1. InAlN2 in P3m1, Si(Al) defect (site 1 of 2), doped with 12.5% silicon: DFT (PBEsol) unit-cell edge length a 3.295 angstrom, c-axis lattice parameter 10.90 angstrom, mean dopant-site bond length (CN = 4) 1.829 angstrom, ΔV_atom/V_atom -0.445 %
2. B2 NiAl, (110) surface, 6.1-Å-thick slab: DFT (PBE) surface formation energy 1.6 J/m^2
3. NiIr in P4/mmm, (110) surface, 7.5-Å-thick slab: DFT (PBE) workfunction 5.2 eV
4. TaNbC2 in C2/m, (100) surface, 15.7-Å-thick slab: DFT (PBEsol) surface formation energy 3.5 J/m^2
5. CdZnPF in P-6m2: DFT (PBE) density of states within about 0.4 eV of the Fermi energy 0.069 states/eV per atom
6. RuFe2 in Fmmm, (001) surface, 18.7-Å-thick slab: DFT (PBE) mean nearest-neighbor separation 2.491 angstrom, film thickness measured between the outermost atomic centers 16.63 angstrom, smallest interatomic separation 2.433 angstrom
7. Hf2CN in P-1, Mo substituting for Hf (next to 2 C and 4 N), 1 in 16: r2SCAN meta-GGA density of states within about 0.4 eV of the Fermi energy 0.198 states/eV per atom
8. BiSb3S3Te3 in Cm, sheet, 1 layer: PBE+D3(BJ) (remark: doubtful) electron affinity 4.6 eV
9. NbW3Se4Te4 in Pm: optB88-vdW E_form -0.4 eV/atom
10. R-MnO2, (001) surface, 7.0-Å-thick slab: PW91 (remark: not the ground state) ionization potential (IP) 6.4 eV
11. TiOBr in Pmmn, Te(Br) defect, doped with 12.5% tellurium: rev-vdW-DF2 density of states within about 0.4 eV of the Fermi energy 0.563 states/eV per atom
12. rutile-type CrO2, (001) surface, 5.8-Å-thick slab: DFT (PBE) electron affinity 5.7 eV